Computed values

At the rev-vdW-DF2 level, the dissociation of adsorbed SiCl2N(C(CH3)(NCH(CH3)2))(CH(CH3)2) into adsorbed iPr-amd and adsorbed SiCl2 on the Ni/Si-terminated NiSi(010) surface (axes b < a < c) (iPr-amd: N,N'-diisopropylacetamidinate) (remark: the surface itself rearranges) shows a d(N–Si) at the transition state for the bond being cleaved of 2.12 angstrom, a magnitude of the imaginary frequency at the transition state in the rigid-slab approximation of 24 cm⁻¹, a Q_ads^TS (Bader, net) of -0.52 e and a ZPE difference between transition state and initial state of 0.03 eV.